Simulation summary

When interstitial O in non-crystalline In-Ga oxide of metal ratio In:Ga = 1:1 (at a site where it rests at charge 0 as a peroxide ion, with O bonded to In at 2.24 Å, In at 2.39 Å, In at 2.63 Å, and O bonded to In at 2.13 Å, In at 2.17 Å, Ga at 2.34 Å) is calculated with DFT-HSE06 (remark: a learned potential made the glass; not checked against measurements, and a related check on crystals missed; the RPA puts such levels lower in energy; one site in one model), the transition level below conduction band (0/-2) is 1.10 eV.
We ran DFT-HSE06 on a peroxide defect formed by hole self-trapping (charge state +2) in amorphous In-Ga-Zn-O (In:Ga:Zn = 1:4:1) (on atoms up to a few Å from a valence-band-edge O atom initially bound to Ga at 1.82 Å, Zn at 2.00 Å and In at 2.12 Å) (remark: a learned potential made the glass; not checked against measurements, and a related check on crystals missed; one site in one model) and found that its transition level below conduction band (+2/0) is 2.29 eV and its transition level above valence band (+2/0) is 0.53 eV.
When amorphous gallium zinc oxide (2:1 Ga:Zn) with one O replaced by Cl (at an O site with original Ga–O bond lengths of 1.87, 1.90 and 1.94 Å) is calculated with DFT-HSE06 (remark: a learned potential made the glass; not checked against measurements; one site in one model), the transition level below conduction band (+1/-1) is -0.13 eV.
We ran DD-PBE0 on fluorine incorporated in place of oxygen in a low-density amorphous InGaZnO4 network (mass density 5.24 g/cm³) (O site originally coordinated by two Ga at 1.86 and 1.88 Å and one Zn at 2.04 Å) (remark: a learned potential made the glass; not checked against measurements; one site in one model) and found that its transition level below conduction band (+1/-1) is -0.17 eV.